DFT results

r²SCAN molecular dynamics run on single-layer WS2 nanosheet, recoil ejection of S from the surface, outermost S atom held by 3 S-W bonds to the surface, recoil direction 50° from the outward normal with random open azimuth, 1.39 nm² cell, 0 K (remark: not checked against measurements) finished: outward kinetic energy left to the S once it has escaped (estimated after a recoil of 11.04 eV) = 1.11 eV, outward kinetic energy left to the S once it has escaped (estimated after a recoil of 14.13 eV) = 2.88 eV